First-principles data

gas-phase dissociative electron attachment e⁻ + SiBr(OMe)2 → SiBr(OMe)⁻ + OCH3
functional: CCSD(T)//ωB97X-D3(BJ)
remark: not checked against measurements
thermochemical threshold energy at 0 K: 2.32 eV

gas-phase ion-pair formation e⁻ + HfCp2Me → HfCpMe⁺ + Cp⁻ + e⁻
functional: r2SCAN-D4//ωB97X-D3(BJ)
remark: not checked against measurements
thermochemical threshold energy at 0 K: 8.87 eV

gas-phase dissociative ionization e⁻ + InBr3(OMe2) → InBr3 + Me2O⁺ + 2 e⁻
functional: ωB97M-V//ωB97X-D3(BJ)
remark: not checked against measurements
thermochemical threshold energy at 0 K: 10.71 eV

gas-phase electron-impact dissociative ionization CuO + e⁻ → O⁺ + Cu + 2e⁻
functional: ωB97M-V//ωB97X-D3(BJ)
remark: not checked against measurements
thermochemical threshold energy at 0 K: 16.63 eV

the gas-phase dissociative electron attachment e⁻ + InEt2 → InEt + C2H5⁻
functional: PBE0-D3(BJ)//ωB97X-D3(BJ)
remark: not checked against measurements
thermochemical threshold energy at 0 K: 1.31 eV

gas-phase DEA channel MgBr(NH2) + e⁻ → MgBr + NH2⁻
functional: r2SCAN-D4//ωB97X-D3(BJ)
remark: not checked against measurements
thermochemical threshold energy at 0 K: 2.76 eV

the gas-phase dissociative ionization e⁻ + MgCl(OEt) → MgCl⁺ + OEt + 2 e⁻
functional: r2SCAN-D4//ωB97X-D3(BJ)
remark: not checked against measurements; a structure keeps a stray imaginary mode
thermochemical threshold energy at 0 K: 11.53 eV

gas-phase dissociative electron attachment e⁻ + SiF3(hfac) → SiF2(hfac) + F⁻, hfac: hexafluoroacetylacetonato
functional: ωB97M-V//ωB97X-D3(BJ)
remark: not checked against measurements
thermochemical threshold energy at 0 K: 1.12 eV

reaction HNiPr2(g) + e⁻ → CH3CHNHCH(CH3)2(g) + CH3⁺(g) + 2e⁻, parent molecule: diisopropylamine
functional: ωB97M-V//ωB97X-D3(BJ)
thermochemical threshold energy at 0 K: 13.14 eV

gas-phase dissociative electron attachment e⁻ + GeMe3(NMe2) → GeMe2(NMe2) + CH3⁻
functional: ωB97M-V//ωB97X-D3(BJ)
remark: not checked against measurements
thermochemical threshold energy at 0 K: 3.24 eV

Cl-loss channel forming HfCl3(C2H4)⁻ in DEA to gaseous HfCl4(C2H4)
functional: PBE0-D3(BJ)//ωB97X-D3(BJ)
remark: not checked against measurements
thermochemical threshold energy at 0 K: 1.67 eV

gas-phase dissociative ionization e⁻ + MoCl3(NCMe)2 → MoCl3(NCMe)⁺ + MeCN + 2 e⁻, NCMe: acetonitrile
functional: B2GP-PLYP-D3(BJ)//ωB97X-D3(BJ)
remark: not checked against measurements
thermochemical threshold energy at 0 K: 7.99 eV

the gas-phase dissociative ionization e⁻ + MoCl2Br3 → MoClBr3⁺ + Cl + 2 e⁻
functional: PBE0-D3(BJ)//ωB97X-D3(BJ)
remark: not checked against measurements
thermochemical threshold energy at 0 K: 10.33 eV

the gas-phase dissociative electron attachment e⁻ + AsH2(NHMe) → AsH(NHMe)⁻ + H
functional: CCSD(T)//ωB97X-D3(BJ)
remark: not checked against measurements
thermochemical threshold energy at 0 K: 2.01 eV

gas-phase dissociative ionization e⁻ + SnH3(iPr) → SnH2(iPr)⁺ + H + 2 e⁻
functional: PBE0-D3(BJ)//ωB97X-D3(BJ)
remark: not checked against measurements
thermochemical threshold energy at 0 K: 9.99 eV

gas-phase dissociative electron attachment e⁻ + tmeda → (CH3)2NCH2CH2N(CH2)CH3⁻ + H, parent molecule: tetramethylethylenediamine
functional: PBE0-D3(BJ)//ωB97X-D3(BJ)
remark: not checked against measurements
thermochemical threshold energy at 0 K: 3.98 eV

gas-phase dissociative electron attachment e⁻ + TiCp(OMe)2 → Ti(OMe)2 + Cp⁻
functional: r2SCAN-D4//ωB97X-D3(BJ)
remark: not checked against measurements
thermochemical threshold energy at 0 K: 2.31 eV

gas-phase dissociative ionization e⁻ + MoCl5(SMe2) → MoCl5 + Me2S⁺ + 2 e⁻
functional: PBE0-D3(BJ)//ωB97X-D3(BJ)
remark: not checked against measurements
thermochemical threshold energy at 0 K: 9.35 eV

gas-phase ion-pair formation e⁻ + Co(NMe2)2 → Co(NMe2)⁺ + NMe2⁻ + e⁻
functional: PBE0-D3(BJ)//ωB97X-D3(BJ)
remark: not checked against measurements
thermochemical threshold energy at 0 K: 9.15 eV

gas-phase dissociative ionization e⁻ + IrMe(CO)4 → IrMe(CO)3 + CO⁺ + 2 e⁻
functional: ωB97M-V//ωB97X-D3(BJ)
remark: not checked against measurements
thermochemical threshold energy at 0 K: 15.05 eV

gas-phase dissociative electron attachment e⁻ + SiMe3(vinyl) → SiMe2(vinyl) + CH3⁻
functional: PBE0-D3(BJ)//ωB97X-D3(BJ)
remark: not checked against measurements
thermochemical threshold energy at 0 K: 3.76 eV

dissociative electron capture by gaseous RuCl2(CO)4 to give RuCl(CO)4 + Cl⁻
functional: B2GP-PLYP-D3(BJ)//ωB97X-D3(BJ)
remark: not checked against measurements
thermochemical threshold energy at 0 K: -0.45 eV

the gas-phase dissociative electron attachment e⁻ + GaMe(NHtBu) → Ga(NHtBu) + CH3⁻
functional: B2GP-PLYP-D3(BJ)//ωB97X-D3(BJ)
remark: not checked against measurements
thermochemical threshold energy at 0 K: 1.13 eV

gas-phase ion-pair formation e⁻ + WF5(SMe) → WF5⁻ + SMe⁺ + e⁻
functional: ωB97M-V//ωB97X-D3(BJ)
remark: not checked against measurements
thermochemical threshold energy at 0 K: 8.98 eV